{"formula": "freestanding (101)-oriented ZrO2 thin film 8 cation layers thick, cut from the ferroelectric orthorhombic Pca2_1 phase", "case": "polar axis [001], F-substituted surfaces, 3 O per 37 Å² on each face exchanged for 2 F apiece", "xc": "LDA on r2SCAN+rVV10 geometries", "remark": "not checked against measurements; includes the effect of the field from its faces' net charge; it may have no barrier to the lower form; only metastable", "relative energy ΔE with the bulk m-phase (P21/c) and isolated HF and H2O at 0 K as reference states [meV per cation]": -225.8}